First-principles data

Calculations on iron in an interstitial position in cubic CeO2 with DFT-r2SCAN (remark: this charge state isn't settled) yield a Q_Bader(Fe), q = +6 of 1.86 e and a Q_Bader(Fe), q = +4 of 1.67 e. Calculations on interstitial Fe in ferroelectric LiTaO3 [R3c] with DFT-r2SCAN yield a Q_Bader(Fe), q = +6 of 1.96 e, a Q_Bader(Fe), q = 0 of 0.89 e and a Q_Bader(Fe), q = -2 of 0.12 e.